Compound; Theory; E_ad of O at 1/4 ML coverage [eV]; Differential O adsorption energy from 1/4 to 1/2 ML [eV]; Work-function change Δφ at 1/4 monolayer [eV]; O–surface stretching frequency at 1/4 ML [1/cm]
O/Rh(111) adsorption system; BEEF-vdW (VASP, free layers: 2, layers: 6); -1.81; -1.40; 0.58; 452